Si3Ge (P-4m2) with In on 2.08% of the Si sites (7.5×10²⁰ cm⁻³) (ordered alloy, periodic array of neutral dopants, site beside 2 Si and 2 Ge, at the undoped r2SCAN lattice, site symmetry mm2, no spin-orbit coupling) was studied in r2SCAN meta-GGA (remark: not checked against measurements), where its calculated host bandgap before doping equals 0.553 eV. germanium incorporated at one Si lattice site 0.4 Å beneath the NbSi₂(101̄2) surface (Si-terminated) was studied in RPBE on rescaled rev-vdW-DF2 geometries (remark: the same calculation in rev-vdW-DF2 missed its lab check on pure metals), where its Ge-for-Si substitution energy vs. solid germanium and silicon equals -0.16 eV and its energy change on moving the impurity to this site from an equivalent site 4.1 Å below the surface equals -0.62 eV.